tetragonal lanthanum niobate, La–Nb antisite pair, charge: 0 | DFT-r2SCAN | defect formation energy E$_{form}$ of a closely spaced antisite pair: 3.18 eV
NH$_{4}$CsF$_{2}$ (space group Pnma), point defect V$_{H}$, 8d: 0.17, 0.55, 0.44 | r²SCAN with HSE06 band edges | (+1/0) level relative to the valence band maximum: 2.94 eV | (+1/0) level's depth below the conduction band minimum: 4.78 eV | (0/−1) level relative to the valence band maximum: 3.25 eV | (0/−1) level's depth below the conduction band minimum: 4.47 eV
(21-34) ordered Ba$_{0.5}$Sr$_{0.5}$Se$_{0.5}$S$_{0.5}$ surface (space group R3m), outermost layer BaSrSeS, subsurface BaSrSeS | r²SCAN+rVV10 | average surface energy: 0.71 J/m² | position of filled surface states above the valence band edge: 0.15 eV | average of the principal surface stresses (mean of both faces, tension positive): 0.4 N/m
(101) Sr$_{2}$BN$_{2}$Cl surface (space group Pnma), outermost layer Sr, subsurface N, Cl and B | DFT-r2SCAN | position of filled surface states above the valence band edge: 0.24 eV | energy of the lowest unoccupied surface state below the CBM: 1.51 eV | isotropic surface stress f (tensile positive): 0.1 N/m
As2Se3 (space group P21/m) | DFT-HSE06 | theoretical monolayer energy gap: 1.30 eV
CaSnO$_{3}$ (calcium stannate) (space group Pnma), point defect V$_{O}$, 8d: 0.2, 0.55, 0.7 | r²SCAN with HSE06 band edges | spectral width of the emission at T = 300 K (h⁺ capture, initial q = +1): 0.62 eV
(100) Rb$_{2}$KFeF$_{6}$ surface (space group Fm-3m), outermost layer a half layer of Rb, subsurface F, from the bulk band edges | DFT-HSE06 | E$_{vac}$ − E$_{CBM}$: 1.39 eV
Y$_{3}$Ga$_{0.75}$Al$_{0.25}$C (space group Pm-3m), configurationally random alloy | DFT-r2SCAN | formation energy from the elements: -0.59 eV/atom